Simulation summary

optPBE-vdW predicts that epsilon-indium sulfide (11-20) (6.6 Å slab) has an electron affinity χ of 5.59 eV.
HSEsol predicts that NaCl-type neodymium phosphide (001) (5.8 Å slab) has a computed band gap of 0.17 eV.
HSE06 predicts that triclinic Cu₂C₃S₃ in P-1 (remark: doubtful: the cells may be in different spin or electronic states, so their differences needn't come from the stated change) has a density of states N(E) averaged over approximately EF ± 0.4 eV of 0.114 states/eV per atom.
vdW-DF2 predicts that a neutral vacancy on the Zr sublattice (V_Zr) in tetragonal ZrTi₂N₃ in I4/mmm (pure-element reservoirs, 30-atom supercell) (remark: doubtful: it includes the strain energy of another functional's geometry) has an E_form of 1.59 eV.
PBEsol+DMFT predicts that a slab model of the (110) surface of V₂Ga (ca. 11 Å thick) has a largest screened d-shell local moment in the paramagnetic phase of 1.044 μB, an instantaneous d-shell moment (maximum over sites) of 2.174 μB and a quasiparticle mass enhancement of 1.868.
HSE06 predicts that orthorhombic KAuSe (010) in Cmcm (12.2 Å slab) has a computed minimum vertical band gap of 2.797 eV.
r2SCAN+rVV10 predicts that rhombohedral PdNiF₆ (11-20) in R-3 (12.3 Å slab) has a surface energy γ of 1.01 J m⁻².
r²SCAN predicts that hexagonal CaZnGe in P6₃/mmc has a cell volume per atom of 21.6 Å³/atom.
rVV10 gives tetragonal RhAuCu₂ (110) in P4/mmm (7.8 Å slab) (remark: doubtful: it includes the strain energy of another functional's geometry) a surface energy γ of 1.65 J m⁻².
DD-RSH-CAM gives orthorhombic copper zinc silicon selenide in Pmn2₁ a computed widest DOS gap near the Fermi level EF of 2.162 eV and a computed ε(lowest unoccupied) − ε(highest occupied) of 2.162 eV. Experimentally, it has a band gap of 2.2 eV (wurtz-stannite, 300 K, indirect).
r²SCAN predicts that substitutional Bi on the Ge site (Bi_Ge) (next to 4 Si) in tetragonal SiGe in P-4m2 (1 out of 32) has a lattice parameter along the a axis of 3.943 Å, a c of 11.11 Å, a mean distance between the dopant and its 4 nearest neighbours of 2.647 Å and a volume change per atom of 1.075 %.
N12 gives tetragonal HfTa₃Mn₂Au₁₈ in I4mm a density of states N(E) averaged over approximately EF ± 0.4 eV of 1.132 states/eV per atom, a DOS spin polarization near EF of -20.04 % and a maximum site-projected spin moment of 3.976 μB.